[rev-vdW-DF2//r2SCAN+rVV10] Pt(111) (clean surface), reaction Ru(tmm)(CO)3 → C7H5O3Ru* + H* (by C-H scission; Ru(tmm)(CO)3 = tricarbonyl(trimethylenemethane)ruthenium) at a full inhibitor layer of butylphosphonic acid (bound by BuPO3H2 → PC4H10O3* + ½ H2; 4.8 per nm²), less one molecule per cell,, A = 1.67 nm² per cell (remark: not checked against measurements; an unconfirmed saddle; the reference layer relaxed to a lower form): transition-state energy (relative to the separated reactants) = 1.16 eV, activation barrier (from the adsorbed state) = 1.79 eV, shift of the transition-state energy by the inhibitor (inhibited less uninhibited surface, each at its best site) = 3.48 eV
[rev-vdW-DF2//r2SCAN+rVV10] amorphous Si3N4 with 4.3 NH2 and 4.3 NH per nm², reaction N-H* + HfCl4 → N-HfCl3* + HCl at a full inhibitor layer of phenol (bound by phenol → C6H5O* + H*; 1.7 per nm²), less one molecule per cell,, 1.16 nm² cell (remark: not checked against measurements; its edge-sharing tetrahedra may be unusually reactive; one patch of a glass that a learned potential made; the slab has a lower form): transition-state energy (relative to the separated reactants) = -1.42 eV, activation barrier (from the adsorbed state) = 0.35 eV, shift of the transition-state energy by the inhibitor (inhibited less uninhibited surface, each at its best site) = -0.35 eV, reaction energy (from the separated reactants to the separated products) = -0.63 eV
[rev-vdW-DF2//r2SCAN+rVV10] amorphous Al2O3 with 7.2 OH per nm², reaction O-H* + Hf(NMe2)4 → O-Hf(NMe2)3* + HNMe2 (Hf(NMe2)4 = tetrakis(dimethylamido)hafnium) at a full inhibitor layer of bis(dimethylamino)dimethylsilane (bound by SiMe2(NMe2)2 + H* → SiC4H12N* + C2H7N; 1.8 per nm²), 1.11 nm² cell (remark: not checked against measurements; one patch of a glass that a learned potential made; the slab has a lower form; the top may be a constrained point on the way into the layer): transition-state energy (relative to the separated reactants) = -0.08 eV
[rev-vdW-DF2//r2SCAN+rVV10] bare Co(0001), reaction CoCp(CO)2 → Co(CO)2* + C5H5* (CoCp(CO)2 = dicarbonyl(cyclopentadienyl)cobalt) at a full inhibitor layer of acetylacetone (enol) (bound by Hacac → C5H7O2* + ½ H2; 2.7 per nm²), 1.47 nm² cell (remark: not checked against measurements; a higher saddle may lie on the way; an unconfirmed saddle; the inhibitors move aside, over an unknown barrier): transition-state energy (relative to the separated reactants) = 1.95 eV, activation barrier (from the adsorbed state) = 2.42 eV, shift of the transition-state energy by the inhibitor (inhibited less uninhibited surface, each at its best site) = 4.19 eV
[r2SCAN+rVV10] Ru(0001) (clean surface), reaction RuO4 → RuO3* + O* at a full inhibitor layer of acetic acid (bound by AcOH → C2H3O2* + ½ H2; 7.6 per nm²), A = 1.57 nm² per cell (remark: not checked against measurements; from a constrained structure, not a true saddle; the inhibitors move aside, over an unknown barrier; the top may be a constrained point on the way into the layer): transition-state energy (relative to the separated reactants) = -0.17 eV, shift of the transition-state energy by the inhibitor (inhibited less uninhibited surface, each at its best site) = 5.09 eV
[r2SCAN+rVV10] uncovered cubic TaN(100) in a distorted form, reaction Ta(NMe2)5 → Ta(NMe2)4* + NMe2* (Ta(NMe2)5 = pentakis(dimethylamido)tantalum), A = 1.54 nm² per cell (remark: this method missed its lab check on barriers; a higher saddle may lie on the way; a structure isn't fully relaxed; the ideal slab's distortion is peculiar to this cell; the saddle covers only part of the step; the saddle may be that of another motion): transition-state energy (relative to the separated reactants) = -2.73 eV, largest barrier from a minimum on the path itself = 2.16 eV
[HSE06-D3(BJ)//r2SCAN+rVV10] (0001) surface of wurtzite CoO bearing 5.7 bridging OH groups per square nanometre, representing cobalt native oxide, reaction Ru(EtCp)2 → C14H17Ru* + H* (by C-H scission, and then H2O leaves to the gas; Ru(EtCp)2 = bis(ethylcyclopentadienyl)ruthenium) at a full inhibitor layer of 3-hexyne (bound by hexyne + H* → C6H11*; 2.8 per nm²), less one molecule per cell,, A = 1.40 nm² per cell (remark: not checked against measurements): transition-state energy (relative to the separated reactants) = 0.56 eV, activation barrier (from the adsorbed state) = 1.48 eV, shift of the transition-state energy by the inhibitor (inhibited less uninhibited surface, each at its best site) = 0.41 eV, reaction energy (from the separated reactants to the adsorbed products) = 0.32 eV, reaction energy (from the separated reactants to the separated products) = 1.25 eV
[optB88-vdW//r2SCAN+rVV10] amorphous TiO2 with 4.1 OH per nm², reaction O-[C3H9Si]* + TiCl4 → O-TiCl3* + [C3H9Si]Cl at a full inhibitor layer of (dimethylamino)trimethylsilane (bound by SiMe3(NMe2) + H* → SiC3H9* + C2H7N; 3.4 per nm²), 1.46 nm² cell (remark: not checked against measurements; one patch of a glass that a learned potential made): transition-state energy (relative to the separated reactants) = 0.33 eV, activation barrier (from the adsorbed state) = 1.32 eV, reaction energy (from the separated reactants to the adsorbed products) = -0.92 eV, reaction energy (from the separated reactants to the separated products) = -0.33 eV